r2SCAN meta-GGA run on zinc atom in place of aluminum at the Σ5 [001](210) symmetric tilt grain boundary in L12 Al3Sc, solute replacing Al at 1.3 Å from the GB plane, coverage of 1 atom per 1.12 nm² (remark: not checked against measurements) finished: bulk-to-segregation-site energy difference for the solute, substitutional in bulk Al3Sc as reference (negative = exothermic segregation) = -0.31 eV